{"compound": "SiO2 on Si(001), model 2", "system": "Si dangling bond (backed by three Si, a model of the Pb1 centre) near the interface, 1.1 Å into the Si from interface 2, total charge +1, reaction: Si-H → H in one of that atom's back bonds", "method": "HSE06", "remark": "one path at one site in one model; this method missed its lab check", "ETS (ref. neutral passivated site + h⁺ at the Si VBM) [eV]": 1.89, "final-state total energy relative to the neutral passivated site plus a hole at the Si valence-band top [eV]": 1.47}